{"compound": "NbWPd2Si2", "space_group": "P21/m", "method": "r²SCAN", "volume [Å³/atom]": 14.7}
{"compound": "Nb2Co2SiGe", "space_group": "P-4m2", "method": "HSEsol", "remark": "doubtful: it includes the strain energy of another functional's geometry", "energy of mixing from NbCoGe and NbCoSi in the F-43m structure [meV/atom]": 0.603}